Simulation summary

We ran r2SCAN on ScZr3Ni8 in R3m and found that its resistivity times mean free path along worst axis is 17.5 ×10⁻¹⁶ Ω m².
When ScNb₂Co₉ in #166 is calculated with r2SCAN, the resistivity times mean free path along worst axis is 19.1 ×10⁻¹⁶ Ω m² and the spin polarisation of current is 33 %.
When TlAgMnBr₅ in #15 is calculated with r2SCAN+U+rVV10, the resistivity times mean free path along worst axis is 122 ×10⁻¹⁶ Ω m² and the spin polarisation of current is 100 %.
When YRh₂Al₅ in #71 is calculated with r2SCAN, the resistivity times mean free path along worst axis is 18.5 ×10⁻¹⁶ Ω m².
When GaSn₄ in #12 is calculated with r2SCAN, the resistivity times mean free path along worst axis is 13.1 ×10⁻¹⁶ Ω m².
We ran r2SCAN on CaAlAs in Pnma and found that its resistivity times mean free path along worst axis is 285 ×10⁻¹⁶ Ω m².
When MoCr₃B₄ in #44 is calculated with r2SCAN, the resistivity times mean free path along worst axis is 26.1 ×10⁻¹⁶ Ω m².
When Zr₃PdZn₈ in #160 is calculated with r2SCAN, the resistivity times mean free path along worst axis is 39.8 ×10⁻¹⁶ Ω m² and the spin polarisation of current is 9 %.